First-principles data

HSE06 gives chalcopyrite ZnGeAs2 a calculated energy band gap of 1.0 eV. As measured, it has a band gap of 1.15 eV (chalcopyrite, at Γ).
HSE06 predicts that a thin (11-20)-oriented layer of LiCeCu2P2 (around 8 Å in thickness) (remark: doubtful) has a calculated energy band gap of 0.3 eV.
SOGGA predicts that a (001) film of Co5Ni2 (about 11 Å thick ({210} on the underlying cubic axes), with Ru for the outermost Co) has a calculated energy band gap of 0.0 eV.
HSE06 predicts that Ag3AsSe4 (Pmn2_1) has a calculated energy band gap of 0.9 eV.
PBEsol gives a (001) slab of Rh4Co (C2/m) (slab thickness = 11.2 Å) a calculated energy band gap of 0.0 eV.
HSE06 gives CdNb2O6 (P-31m) a calculated energy band gap of 4.4 eV.
HISS gives Zr4Ga2BC (P2/m) a calculated energy band gap of 0.0 eV.
PBEsol predicts that a (001) slab of IrRh (Pmmn) (slab thickness = 10.8 Å) has a calculated energy band gap of 0.0 eV.
HSE06+D3(BJ) gives a freestanding sheet of PtV2Se6 (C2/m) (N = 2 layers) a calculated energy band gap of 0.0 eV.
HISS predicts that LaSnO (P4/nmm) has a calculated energy band gap of 0.0 eV.
LDA predicts that Be3ZnCd2Se3Te3 (P31m) has a calculated energy band gap of 1.2 eV.
r2SCAN+D3(BJ) gives a freestanding sheet of ordered Sn0.6Ge0.4Se2 (C2/m) (N = 2 layers) a calculated energy band gap of 0.5 eV.